Calculated properties

Q: What does PW91 give for WSe3 (space group Pm-3m) (remark: doubtful: it includes the strain energy of another functional's geometry)?
A: The formation energy from the elements is 0.2 eV per atom.